Calculations on NbAl3 (I4/mmm) (D022 structure, under a constant hydrostatic pressure of 8 GPa, in tension along [100], other stresses relaxed, stress and strain counted from the hydrostatic state) with r²SCAN (remark: past the first instability in r2SCAN) yield a true tensile stress (at 15% tensile strain) of 28.4 GPa, a true tensile stress (at 16.2% tensile strain) of 28.0 GPa and a true tensile stress (at 17.5% tensile strain) of 2.29 GPa.
With r²SCAN, we obtain for InAs (indium arsenide) (F-43m) (stretched along [100] with all other stress components relaxed to a constant 8 GPa hydrostatic pressure, stress and strain in excess of their hydrostatic values) (remark: past the first instability in r2SCAN) a true tensile stress (at 20% tensile strain) of 14.3 GPa, a true tensile stress (at 22.5% tensile strain) of 15.9 GPa, a true tensile stress (at 25% tensile strain) of 17.1 GPa, a true tensile stress (at 27.5% tensile strain) of 17.8 GPa, a true tensile stress (at 30% tensile strain) of 18.1 GPa and a true tensile stress (at 31.2% tensile strain) of 17.7 GPa.
Calculations on ZrN (Fm-3m) (under a constant hydrostatic pressure of 8 GPa, in tension along [100], other stresses relaxed, stress and strain counted from the hydrostatic state) with r²SCAN (remark: past the first instability in r2SCAN) yield a true tensile stress (at 10% tensile strain) of 34.3 GPa, a true tensile stress (at 12.5% tensile strain) of 36.1 GPa, a true tensile stress (at 13.4% tensile strain) of 36.2 GPa, a true tensile stress (at 15% tensile strain) of 35.8 GPa and a true tensile stress (at 17.5% tensile strain) of 35.2 GPa.
Calculations on HfB2 (P6/mmm) (AlB2-type structure, in tension along [0001], other stresses relaxed) with GGA-PBEsol yield a true tensile stress (at 1% tensile strain) of 4.16 GPa, a true tensile stress (at 2.5% tensile strain) of 10.1 GPa, a true tensile stress (at 5% tensile strain) of 19.3 GPa, a true tensile stress (at 7.5% tensile strain) of 27.3 GPa, a true tensile stress (at 10% tensile strain) of 34.3 GPa and a true tensile stress (at 12.5% tensile strain) of 40.3 GPa.
Calculations on CdSe (P63mc) (wurtzite structure, in tension along [2-1-10], other stresses relaxed) with RPBE yield a true tensile stress (at 30% tensile strain) of 4.97 GPa.
Calculations on GaN (gallium nitride) (F-43m) ([100] tensile deformation with full transverse and shear relaxation) with RPBE yield a true tensile stress (at 30% tensile strain) of 54.7 GPa and a true tensile stress (at 32.5% tensile strain) of 57.0 GPa.
With r²SCAN, we obtain for VC (vanadium carbide) (Fm-3m) ([111] tensile deformation with full transverse and shear relaxation) (remark: run without spin, though a magnetic state lies lower at the highest stress; past the first instability in r2SCAN) a true tensile stress (at 25% tensile strain) of 80.3 GPa, a true tensile stress (at 27.5% tensile strain) of 83.0 GPa, a true tensile stress (at 30% tensile strain) of 84.9 GPa, a true tensile stress (at 32.5% tensile strain) of 86.0 GPa, a true tensile stress (at 35% tensile strain) of 86.0 GPa and a true tensile stress (at 37.5% tensile strain) of 84.2 GPa.
With GGA-PBEsol, we obtain for PtAl2 (platinum dialuminide) (Fm-3m) (CaF2-type, uniaxial tensile stress along [100] superimposed on a fixed hydrostatic pressure of 8 GPa, other stresses relaxed, stress and strain measured from the pressurized state) (remark: past the first instability in r2SCAN) a true tensile stress (at 25% tensile strain) of 22.1 GPa, a true tensile stress (at 27.5% tensile strain) of 24.8 GPa, a true tensile stress (at 30% tensile strain) of 27.7 GPa, a true tensile stress (at 32.5% tensile strain) of 30.9 GPa, a true tensile stress (at 35% tensile strain) of 33.8 GPa and a true tensile stress (at 37.5% tensile strain) of 36.4 GPa.